ordered SrIn$_{2}$Ga$_{1.5}$Al$_{0.5}$ (P$\bar{4}$m2) was studied in r²SCAN, where its unscreened plasma energy of free electrons equals 3.88 eV, its least unscreened plasma energy over polarisations equals 2.41 eV, its lowest plasmon equals 11.77 eV, its sunlight absorbed by an opaque piece equals 38 %, its daylight through a 10 nm film equals 14 % and its width of hyperbolic range equals 0.17 eV. CaAu$_{5}$Ga$_{2}$ (Immm) was studied in r²SCAN, where its unscreened plasma energy of free electrons equals 5.67 eV, its least unscreened plasma energy over polarisations equals 5.41 eV, its lowest plasmon equals 11.53 eV, its plasmonic quality −ε1/ε2 at 633 nm equals 0.84, its sunlight absorbed by an opaque piece equals 28 % and its daylight through a 10 nm film equals 27 %. LaPdAg (Pmma) was studied in r²SCAN, where its unscreened plasma energy of free electrons equals 3.94 eV, its least unscreened plasma energy over polarisations equals 3.41 eV, its lowest plasmon equals 10.48 eV, its sunlight absorbed by an opaque piece equals 44 %, its daylight through a 10 nm film equals 34 % and its width of hyperbolic range equals 0.00 eV. NbRuRhAu (Pmmm) was studied in r²SCAN, where its unscreened plasma energy of free electrons equals 4.50 eV, its least unscreened plasma energy over polarisations equals 3.89 eV, its lowest plasmon equals 12.98 eV, its sunlight absorbed by an opaque piece equals 35 %, its daylight through a 10 nm film equals 9 % and its width of hyperbolic range equals 0.00 eV. Within r²SCAN, LaRuRh$_{2}$B (P4/mmm) is found to have a unscreened plasma energy of free electrons of 4.52 eV, a least unscreened plasma energy over polarisations of 4.28 eV, a lowest plasmon of 13.51 eV, a sunlight absorbed by an opaque piece of 47 %, a daylight through a 10 nm film of 21 % and a width of hyperbolic range of 0.00 eV. Within r²SCAN, IrGaGe (F$\bar{4}$3m) is found to have a unscreened plasma energy of free electrons of 7.18 eV, a lowest plasmon of 19.60 eV, a plasmonic quality −ε1/ε2 at 633 nm of 0.69, a sunlight absorbed by an opaque piece of 31 %, a daylight through a 10 nm film of 36 % and a mean interband ε2 from 800 to 2500 nm of 29. Within r²SCAN, MoPd$_{6}$Sn (P4/mmm) is found to have a unscreened plasma energy of free electrons of 3.59 eV, a least unscreened plasma energy over polarisations of 3.41 eV, a plasmonic quality −ε1/ε2 at 633 nm of 0.04, a sunlight absorbed by an opaque piece of 36 %, a daylight through a 10 nm film of 13 % and a width of hyperbolic range of 0.00 eV. Y$_{3}$PtIn$_{5}$ (P$\bar{6}$2m) was studied in r²SCAN, where its unscreened plasma energy of free electrons equals 2.41 eV, its least unscreened plasma energy over polarisations equals 2.18 eV, its lowest plasmon equals 12.82 eV, its sunlight absorbed by an opaque piece equals 47 %, its daylight through a 10 nm film equals 22 % and its width of hyperbolic range equals 0.00 eV. Ca2C2At (C2/c) was studied in r²SCAN, where its unscreened plasma energy of free electrons equals 2.17 eV, its least unscreened plasma energy over polarisations equals 1.53 eV, its lowest plasmon equals 1.81 eV, its width of clear window above plasmon equals 0.17 eV, its sunlight absorbed by an opaque piece equals 76 % and its daylight through a 10 nm film equals 80 %. BaZnIn$_{2}$Sn (I4mm) was studied in r²SCAN, where its unscreened plasma energy of free electrons equals 3.43 eV, its least unscreened plasma energy over polarisations equals 2.42 eV, its lowest plasmon equals 11.02 eV, its sunlight absorbed by an opaque piece equals 39 %, its daylight through a 10 nm film equals 16 % and its width of hyperbolic range equals 0.00 eV. Within r²SCAN, Sc2ZnB6 (Pbam) is found to have a unscreened plasma energy of free electrons of 3.63 eV, a least unscreened plasma energy over polarisations of 2.31 eV, a lowest plasmon of 19.80 eV, a sunlight absorbed by an opaque piece of 50 %, a daylight through a 10 nm film of 36 % and a width of hyperbolic range of 0.00 eV. Sc4BiS2 (Cmcm) was studied in r²SCAN, where its unscreened plasma energy of free electrons equals 2.10 eV, its least unscreened plasma energy over polarisations equals 1.76 eV, its lowest plasmon equals 17.19 eV, its plasmonic quality −ε1/ε2 at 633 nm equals 0.03, its sunlight absorbed by an opaque piece equals 50 % and its daylight through a 10 nm film equals 41 %.